First-principles data

r²SCAN predicts that Ti2CrPd9 (P4/mmm, #123) has a heat of formation of -0.50 eV per atom.

r²SCAN gives HfTi2AuN (P4/mmm, #123) a real dielectric function ε1(633 nm) of 2.2 and an ε″(633 nm) of 22.

r²SCAN+rVV10 gives Tl2AgNp2Se6 (P-1, #2) a magnetic moment of 0.00 μB per atom.

r²SCAN + spin-orbit coupling predicts that FePd5Cu4 (P4/mmm, #123) has a spin magnetisation of 0.35 T.

HSE06 predicts that Mn4SiO7 (P6_3, #173) has a computed direct band gap of 2.45 eV.

r²SCAN gives V2Ni6Rh (C2/m, #12) a magnetic moment of 0.00 μB per atom.

r²SCAN predicts that Pr3IrO7 (Cmcm, #63) has a me* along c of 1.5 m0, an effective electron mass in the a direction of 7.3 m0 and an electron effective mass along the b axis of 15 m0.

r²SCAN gives barium platinate (BaPtO3) (P6_3cm, #185) an average partial charge on barium by Bader partitioning of 1.64 e, an average partial charge on platinum by Bader partitioning of 1.44 e and an average partial charge on oxygen by Bader partitioning of -1.03 e.